Computed values

Q: What does HSE06 hybrid DFT give for the (10-10) face of SrZnO2 [P3121, No. 152] (d_slab = 6.5 Å)?
A: The E_vac − E_VBM is 5.2 eV.

Task: estimate the SevenNet-l3i5 (machine-learned potential) result for the neutral boron vacancy in Tl3BO3 [P63/m, No. 176] (28-atom cell, μi = μi(pure element)).
Answer: E_f 7.5 eV